Computed values

[LC-ωPBE-D3(BJ)/SMD//B3LYP-D4] the aqueous cleavage of the Si-Ge bond of Si(GeH3)2F-GeH3 (a cluster model of SiGe) by HF, 3 further explicit waters, etchant at 1 mol/L, associative path (remark: this method missed its lab check; ωB97M-V's barriers for Ge and SiGe are far above those from measured etch rates): Gibbs energy barrier at 25 °C (largest rise from the reactants or any minimum reached first) = 95.2 kJ/mol, log10 of the Eyring rate per bond in s⁻¹ (25 °C, 1 mol/L of etchant) = -3.9
[ωB97M-V/C-PCM//B3LYP-D4] the aqueous cleavage of the Si-O bond of SiF3-OSiF3 (a cluster model of SiO2) by acid hydrolysis with H3O⁺, 3 further explicit waters, etchant at 1 mol/L, associative path (remark: this method missed its lab check; probably too high, as the hydronium must stay beside the bond): Gibbs energy barrier at 25 °C (largest rise from the reactants or any minimum reached first) = 89.1 kJ/mol, log10 of the Eyring rate per bond in s⁻¹ (25 °C, 1 mol/L of etchant) = -2.8